Simulation summary

Sr₆PdAu (R3̄, No. 148); r2SCAN; log-log slope of magnetic moment versus volume: -0.60; inverse volume compressibility: 18.0 GPa
Ti2MoPt (Fm-3m); r2SCAN; elastic stiffness C11: 385 GPa; elastic stiffness C12: 119 GPa; elastic stiffness C44: 77.1 GPa